{"compound": "SnSSe", "space_group": "C2, #5", "system": "point defect Sb_Sn (next to 2 S and 4 Se), 1 in every 8 substituted", "method": "r2SCAN meta-GGA", "unit cell dimension a [Å]": 12.95, "cell parameter along the b axis [Å]": 7.558, "lattice constant c [Å]": 7.582, "average nearest-neighbor distance at the 6-coordinate dopant site [Å]": 2.731, "relative change in mean atomic volume [%]": 0.265}
{"compound": "AgSnTeSe", "space_group": "R3m", "system": "(11-20) surface, 6.3 Å film", "method": "WC", "E_vac − E_F [eV]": 4.63}
{"compound": "In2GaP2As", "space_group": "Imm2", "system": "(010) surface, 8.3 Å film", "method": "PBEsol+D3", "IP [eV]": 5.05}
{"compound": "SnP", "space_group": "I4mm", "system": "(100) surface, 5.8 Å film", "method": "DFT (PBE)", "mean NN distance [Å]": 2.601, "vertical distance between the film's topmost and bottommost nuclei [Å]": 3.736, "min. internuclear distance [Å]": 2.574}
{"compound": "W2Mo", "space_group": "Fmmm", "method": "DFT (PBEsol)", "average DOS within approximately ±0.2 eV of the Fermi level [states/eV per atom]": 0.514, "average Fermi velocity [10⁵ m/s]": 7.447}
{"compound": "PaC2(001) slab", "space_group": "I4/mmm, #139", "system": "12.2 Å thick film", "method": "r2SCAN+SOC", "E_vac − E_F [eV]": 4.46}
{"compound": "Al2Cu(010) slab", "space_group": "Cmcm, #63", "system": "11.7 Å thick film", "method": "r2SCAN+D3(BJ)-ATM", "E_vac − E_F [eV]": 4.49}
{"compound": "CuSnO2(100) slab", "space_group": "I4mm, #107", "system": "3.8 Å thick film", "method": "SevenNet-0 (machine-learned potential)", "specific surface energy [J/m²]": 0.45}